First-principles data

WMo3SSe7, ultrathin sheet; r2SCAN; electron effective mass: 0.46 electron masses